In experiments on NaSbSe2 (β, NaCl type, high-temperature modification, Fm-3m), the density is 4.68 g/cm³ (directly measured, not X-ray density).
Q: What does DFT (PBE) give for NaSbSe2 [Fd-3m]?
A: The density is 4.786 g/cm³, the mean distance to the nearest neighbour is 2.943 Å, the lattice constant a is 11.89 Å and the mean distance from Sb to its 6 nearest neighbours is 2.913 Å.